Relaxed structures from a DFT study of Ga at the Σ11 (113)[1-10] symmetric tilt grain boundary in fcc Al

They can include metastable forms and reference structures, such as a clean host or a free molecule. Learned potentials proposed many of the starting structures, and made any amorphous part.

A slab (153 Al and 1 Ga atoms), relaxed in r2SCAN with the first 21 atoms held:
154
Lattice="9.8863 4.6841 0 0 9.3683 0 0 0 38.39" pbc="T T F"
Al 2.116 4.889 18.475
Al 4.94 4.889 18.475
Al 7.765 4.889 18.475
Al 0.703 9.573 18.475
Al 3.528 9.573 18.475
Al 6.353 9.573 18.475
Al 9.177 9.573 18.475
Al 2.116 2.359 19.804
Al 4.94 2.359 19.804
Al 0.704 7.043 19.804
Al 3.528 7.043 19.804
Al 6.353 7.043 19.804
Al 9.177 7.043 19.804
Al 7.765 11.727 19.804
Al 2.116 4.893 21.148
Al 4.94 4.893 21.148
Al 7.765 4.893 21.148
Al 0.703 9.577 21.148
Al 3.528 9.577 21.148
Al 6.353 9.577 21.148
Al 9.177 9.577 21.148
Al 2.119 2.276 6.485
Al 0.707 6.96 6.485
Al 3.531 6.96 6.485
Al 6.356 6.96 6.486
Al 9.18 6.96 6.485
Al 4.943 11.644 6.485
Al 7.769 11.644 6.485
Al 0.709 4.417 7.558
Al 3.533 4.417 7.558
Al 6.358 4.417 7.558
Al 9.183 4.417 7.559
Al 2.121 9.102 7.558
Al 4.946 9.101 7.558
Al 7.77 9.102 7.558
Al 0.707 1.876 8.879
Al 3.532 1.876 8.879
Al 2.12 6.56 8.879
Al 4.944 6.56 8.879
Al 7.769 6.56 8.879
Al 6.356 11.244 8.879
Al 9.181 11.244 8.879
Al 2.128 4.029 10.023
Al 4.953 4.029 10.023
Al 7.777 4.029 10.023
Al 0.716 8.713 10.023
Al 3.54 8.713 10.023
Al 6.365 8.713 10.023
Al 9.19 8.713 10.023
Al 2.123 1.476 11.276
Al 0.71 6.16 11.276
Al 3.535 6.16 11.276
Al 6.359 6.16 11.276
Al 9.184 6.16 11.276
Al 4.947 10.844 11.276
Al 7.772 10.844 11.276
Al 0.709 3.612 12.463
Al 3.534 3.612 12.463
Al 6.358 3.612 12.463
Al 2.121 8.297 12.463
Al 4.946 8.297 12.463
Al 7.771 8.296 12.463
Al 9.183 12.981 12.463
Al 0.705 1.049 13.686
Al 2.118 5.733 13.686
Al 4.942 5.733 13.686
Al 7.767 5.733 13.686
Al 3.53 10.417 13.686
Al 6.355 10.417 13.686
Al 9.179 10.417 13.686
Al 2.113 3.173 14.893
Al 4.938 3.173 14.893
Al 0.701 7.857 14.893
Al 3.526 7.857 14.893
Al 6.35 7.856 14.893
Al 9.175 7.857 14.893
Al 7.763 12.541 14.893
Al 0.7 5.308 16.09
Al 3.525 5.309 16.09
Al 6.349 5.308 16.089
Al 9.174 5.308 16.09
Al 2.112 9.993 16.089
Al 4.937 9.993 16.09
Al 7.761 9.992 16.089
Al 0.701 2.753 17.33
Al 3.526 2.753 17.33
Al 2.113 7.437 17.33
Al 4.938 7.437 17.33
Al 7.763 7.437 17.33
Al 6.35 12.121 17.33
Al 9.175 12.121 17.331
Al 0.705 2.756 22.277
Al 3.529 2.755 22.276
Al 2.117 7.44 22.276
Al 4.942 7.44 22.276
Al 7.767 7.44 22.276
Al 6.354 12.124 22.277
Al 9.178 12.124 22.276
Al 0.707 5.319 23.537
Al 3.531 5.319 23.537
Al 6.355 5.319 23.537
Al 9.18 5.319 23.538
Al 2.118 10.003 23.538
Al 4.943 10.003 23.537
Al 7.768 10.003 23.538
Al 2.127 3.19 24.704
Al 4.951 3.19 24.703
Al 0.714 7.874 24.704
Al 3.538 7.874 24.704
Al 6.363 7.874 24.705
Al 9.189 7.874 24.704
Al 7.775 12.558 24.704
Al 0.722 1.074 25.956
Al 2.134 5.759 25.956
Al 4.957 5.759 25.956
Al 7.783 5.759 25.956
Al 3.545 10.443 25.956
Al 6.369 10.442 25.955
Al 9.193 10.443 25.954
Al 0.724 3.623 27.127
Al 3.549 3.624 27.13
Al 6.374 3.623 27.127
Al 2.136 8.308 27.129
Al 4.96 8.308 27.129
Al 7.785 8.307 27.127
Al 9.199 12.991 27.127
Al 2.146 1.495 28.394
Al 0.734 6.178 28.392
Al 3.557 6.179 28.395
Al 6.38 6.178 28.393
Al 9.206 6.178 28.39
Al 4.968 10.863 28.394
Al 7.794 10.862 28.39
Al 2.143 4.028 29.531
Al 4.967 4.028 29.532
Al 7.793 4.027 29.527
Al 0.731 8.71 29.53
Al 3.554 8.709 29.534
Al 6.377 8.71 29.53
Al 9.203 8.711 29.526
Al 0.733 1.886 30.857
Al 3.556 1.897 30.864
Al 2.142 6.565 30.858
Al 4.971 6.564 30.86
Al 7.796 6.569 30.853
Al 6.38 11.255 30.858
Al 9.204 11.253 30.853
Al 0.723 4.424 31.92
Al 6.395 4.424 31.923
Al 9.211 4.426 31.926
Al 2.147 9.112 31.929
Al 4.968 9.111 31.929
Al 7.792 9.11 31.926
Ga 3.559 4.426 31.959

A slab (154 Al and 1 Ga atoms), relaxed in r2SCAN with the first 21 atoms held:
155
Lattice="9.8863 4.6841 0 0 9.3683 0 0 0 38.39" pbc="T T F"
Al 2.116 4.889 18.475
Al 4.94 4.889 18.475
Al 7.765 4.889 18.475
Al 0.703 9.573 18.475
Al 3.528 9.573 18.475
Al 6.353 9.573 18.475
Al 9.177 9.573 18.475
Al 2.116 2.359 19.804
Al 4.94 2.359 19.804
Al 0.704 7.043 19.804
Al 3.528 7.043 19.804
Al 6.353 7.043 19.804
Al 9.177 7.043 19.804
Al 7.765 11.727 19.804
Al 2.116 4.893 21.148
Al 4.94 4.893 21.148
Al 7.765 4.893 21.148
Al 0.703 9.577 21.148
Al 3.528 9.577 21.148
Al 6.353 9.577 21.148
Al 9.177 9.577 21.148
Ga 0.714 9.603 5.394
Al 0.711 7.047 6.364
Al 2.179 2.25 6.463
Al 9.13 6.931 6.467
Al 3.546 6.951 6.476
Al 6.34 6.954 6.485
Al 4.966 11.64 6.485
Al 7.763 11.635 6.479
Al 0.713 4.412 7.478
Al 3.538 4.415 7.545
Al 7.773 9.098 7.544
Al 6.347 4.412 7.566
Al 9.14 4.402 7.645
Al 2.172 9.088 7.643
Al 4.964 9.095 7.567
Al 2.109 6.547 8.838
Al 9.198 11.231 8.84
Al 0.711 1.878 8.855
Al 3.538 1.874 8.88
Al 4.946 6.552 8.877
Al 7.77 6.556 8.88
Al 6.362 11.236 8.875
Al 2.126 4.022 10.007
Al 4.95 4.026 10.026
Al 0.718 8.715 10.033
Al 6.372 8.71 10.025
Al 9.195 8.706 10.005
Al 7.762 4.017 10.052
Al 3.558 8.7 10.051
Al 2.123 1.477 11.277
Al 0.711 6.156 11.258
Al 3.527 6.151 11.267
Al 6.356 6.156 11.279
Al 9.186 6.162 11.276
Al 4.953 10.84 11.278
Al 7.783 10.836 11.267
Al 0.71 3.61 12.461
Al 3.533 3.613 12.463
Al 6.357 3.605 12.471
Al 2.121 8.29 12.47
Al 4.95 8.291 12.47
Al 7.774 8.294 12.463
Al 9.184 12.97 12.47
Al 0.707 1.049 13.684
Al 2.117 5.729 13.681
Al 4.943 5.73 13.684
Al 7.77 5.73 13.683
Al 3.53 10.414 13.682
Al 6.357 10.412 13.686
Al 9.182 10.414 13.681
Al 2.116 3.176 14.894
Al 4.938 3.171 14.895
Al 0.702 7.853 14.899
Al 3.527 7.856 14.892
Al 6.354 7.856 14.895
Al 9.177 7.859 14.893
Al 7.764 12.541 14.894
Al 0.7 5.308 16.091
Al 3.524 5.309 16.09
Al 6.349 5.308 16.091
Al 9.175 5.308 16.088
Al 2.114 9.991 16.086
Al 4.94 9.992 16.09
Al 7.764 9.993 16.091
Al 0.702 2.751 17.328
Al 3.528 2.753 17.331
Al 2.116 7.439 17.333
Al 4.939 7.437 17.332
Al 7.763 7.435 17.329
Al 6.351 12.121 17.332
Al 9.176 12.123 17.331
Al 0.705 2.755 22.277
Al 3.529 2.755 22.277
Al 2.118 7.439 22.276
Al 4.942 7.44 22.275
Al 7.767 7.439 22.277
Al 6.353 12.124 22.276
Al 9.178 12.123 22.277
Al 0.707 5.318 23.539
Al 3.531 5.317 23.538
Al 6.355 5.318 23.537
Al 9.18 5.318 23.538
Al 2.119 10.002 23.538
Al 4.943 10.002 23.537
Al 7.767 10.003 23.538
Al 2.126 3.188 24.705
Al 4.95 3.189 24.704
Al 0.714 7.873 24.704
Al 3.538 7.872 24.703
Al 6.363 7.871 24.704
Al 9.188 7.872 24.703
Al 7.775 12.557 24.704
Al 0.72 1.073 25.956
Al 2.133 5.755 25.956
Al 4.957 5.755 25.956
Al 7.782 5.755 25.956
Al 3.545 10.44 25.956
Al 6.37 10.44 25.955
Al 9.194 10.44 25.956
Al 0.724 3.62 27.129
Al 3.547 3.62 27.129
Al 6.372 3.62 27.128
Al 2.136 8.304 27.129
Al 4.96 8.303 27.128
Al 7.785 8.304 27.129
Al 9.198 12.988 27.128
Al 2.143 1.489 28.393
Al 0.731 6.174 28.393
Al 3.556 6.174 28.393
Al 6.381 6.172 28.392
Al 9.205 6.173 28.392
Al 4.968 10.857 28.392
Al 7.794 10.857 28.391
Al 2.14 4.021 29.53
Al 4.965 4.021 29.53
Al 7.79 4.021 29.53
Al 0.729 8.705 29.532
Al 3.554 8.705 29.532
Al 6.378 8.705 29.531
Al 9.203 8.706 29.53
Al 0.731 1.878 30.859
Al 3.555 1.878 30.858
Al 2.142 6.564 30.858
Al 4.967 6.563 30.856
Al 7.793 6.562 30.856
Al 6.379 11.246 30.855
Al 9.204 11.247 30.859
Al 0.731 4.42 31.928
Al 3.556 4.419 31.927
Al 6.383 4.42 31.928
Al 9.205 4.419 31.931
Al 2.147 9.104 31.932
Al 4.968 9.104 31.933
Al 7.793 9.103 31.929

A slab (153 Al and 1 Ga atoms), relaxed in r2SCAN with the first 21 atoms held:
154
Lattice="9.8863 4.6841 0 0 9.3683 0 0 0 38.39" pbc="T T F"
Al 2.116 4.889 18.475
Al 4.94 4.889 18.475
Al 7.765 4.889 18.475
Al 0.703 9.573 18.475
Al 3.528 9.573 18.475
Al 6.353 9.573 18.475
Al 9.177 9.573 18.475
Al 2.116 2.359 19.804
Al 4.94 2.359 19.804
Al 0.704 7.043 19.804
Al 3.528 7.043 19.804
Al 6.353 7.043 19.804
Al 9.177 7.043 19.804
Al 7.765 11.727 19.804
Al 2.116 4.893 21.148
Al 4.94 4.893 21.148
Al 7.765 4.893 21.148
Al 0.703 9.577 21.148
Al 3.528 9.577 21.148
Al 6.353 9.577 21.148
Al 9.177 9.577 21.148
Al 2.118 2.252 6.477
Al 3.532 6.941 6.49
Al 0.707 6.957 6.486
Al 6.355 6.957 6.484
Al 9.185 6.966 6.485
Al 4.944 11.621 6.475
Al 7.763 11.65 6.483
Ga 3.531 4.407 7.478
Al 0.705 4.419 7.559
Al 6.36 4.419 7.56
Al 9.191 4.42 7.555
Al 2.124 9.092 7.568
Al 4.942 9.092 7.567
Al 7.761 9.103 7.556
Al 0.713 1.877 8.877
Al 3.532 1.876 8.88
Al 2.116 6.565 8.887
Al 4.946 6.564 8.886
Al 7.774 6.564 8.879
Al 6.351 11.245 8.877
Al 9.176 11.248 8.879
Al 2.13 4.03 10.018
Al 4.951 4.028 10.019
Al 7.778 4.033 10.021
Al 0.715 8.715 10.027
Al 3.54 8.716 10.029
Al 6.366 8.715 10.025
Al 9.189 8.718 10.022
Al 2.124 1.477 11.278
Al 0.708 6.161 11.276
Al 3.535 6.157 11.273
Al 6.363 6.161 11.275
Al 9.188 6.163 11.275
Al 4.946 10.845 11.277
Al 7.768 10.847 11.275
Al 0.711 3.615 12.461
Al 3.534 3.613 12.463
Al 6.357 3.615 12.46
Al 2.12 8.296 12.465
Al 4.946 8.295 12.465
Al 7.772 8.298 12.464
Al 9.182 12.982 12.464
Al 0.706 1.051 13.686
Al 2.117 5.733 13.685
Al 4.942 5.734 13.684
Al 7.768 5.734 13.686
Al 3.53 10.416 13.688
Al 6.354 10.418 13.686
Al 9.179 10.418 13.686
Al 2.114 3.174 14.893
Al 4.938 3.174 14.892
Al 0.7 7.858 14.893
Al 3.525 7.856 14.893
Al 6.351 7.857 14.893
Al 9.176 7.858 14.893
Al 7.761 12.542 14.893
Al 0.7 5.309 16.089
Al 3.525 5.308 16.089
Al 6.349 5.309 16.089
Al 9.173 5.309 16.09
Al 2.112 9.993 16.09
Al 4.937 9.992 16.09
Al 7.761 9.993 16.089
Al 0.701 2.753 17.329
Al 3.525 2.753 17.329
Al 2.113 7.437 17.329
Al 4.938 7.437 17.329
Al 7.763 7.437 17.33
Al 6.35 12.121 17.33
Al 9.175 12.121 17.33
Al 0.705 2.756 22.276
Al 3.529 2.756 22.276
Al 2.117 7.44 22.276
Al 4.942 7.44 22.276
Al 7.766 7.44 22.276
Al 6.354 12.124 22.276
Al 9.179 12.124 22.276
Al 0.706 5.319 23.537
Al 3.531 5.319 23.537
Al 6.356 5.319 23.537
Al 9.18 5.319 23.537
Al 2.119 10.003 23.537
Al 4.943 10.003 23.537
Al 7.768 10.003 23.537
Al 2.126 3.189 24.704
Al 4.951 3.189 24.704
Al 0.714 7.873 24.704
Al 3.539 7.874 24.704
Al 6.363 7.874 24.704
Al 9.188 7.873 24.704
Al 7.776 12.557 24.704
Al 0.72 1.073 25.955
Al 2.133 5.758 25.955
Al 4.957 5.758 25.955
Al 7.782 5.758 25.955
Al 3.545 10.442 25.955
Al 6.37 10.442 25.955
Al 9.194 10.442 25.955
Al 0.724 3.622 27.128
Al 3.548 3.622 27.128
Al 6.373 3.622 27.128
Al 2.136 8.306 27.128
Al 4.961 8.306 27.128
Al 7.785 8.306 27.128
Al 9.198 12.991 27.128
Al 2.144 1.493 28.391
Al 0.732 6.177 28.391
Al 3.557 6.177 28.391
Al 6.381 6.177 28.391
Al 9.206 6.177 28.391
Al 4.969 10.861 28.391
Al 7.794 10.861 28.391
Al 2.141 4.026 29.53
Al 4.966 4.025 29.53
Al 7.791 4.025 29.53
Al 0.729 8.71 29.53
Al 3.554 8.709 29.53
Al 6.378 8.71 29.53
Al 9.203 8.71 29.53
Al 0.731 1.884 30.856
Al 3.556 1.883 30.855
Al 2.143 6.568 30.856
Al 4.968 6.568 30.856
Al 7.793 6.568 30.855
Al 6.38 11.252 30.855
Al 9.205 11.252 30.856
Al 0.732 4.425 31.929
Al 3.557 4.425 31.928
Al 6.382 4.425 31.928
Al 9.206 4.425 31.928
Al 2.145 9.109 31.928
Al 4.97 9.109 31.928
Al 7.794 9.109 31.929
